## MgGeTe₂ (R3̄m)
PBEsol results
remark: doubtful
static dielectric constant: 83

## KHTe (P2₁/m)
MACE-MPA-0 (machine-learned potential) results
lowest optical phonon at the zone centre (negative if imaginary): -185.4 cm⁻¹

## magnesium cadmium oxide MgCd₄O₅ (I4̄), -2.25% [001] uniaxial strain
r2SCAN results
energy relative to the unstrained cell: 0.634 meV/atom
uniaxial stress, positive in tension: -0.550 GPa

## MgYAu2Zn2 (P-3m1)
PBEsol results
elastic constant C33: 111.9 GPa
elastic constant C44: 26.75 GPa
Poisson's ratio (Hill average): 0.334
longitudinal speed of sound in a polycrystal: 3.833 km/s
transverse speed of sound in a polycrystal: 1.912 km/s
elastic Debye temperature: 241.7 K